Simulation summary

DFT-PBEsol predicts that L12 MnPt3 [Pm-3m] (spins parallel) has a lattice constant a of 3.872 Å, a density of 18.32 g/cm³ and a mean distance to the nearest neighbour of 2.738 Å. As measured, MnPt3 (Cu3Au type, Pm-3m) has a = 3.89 Å (X-ray diffraction).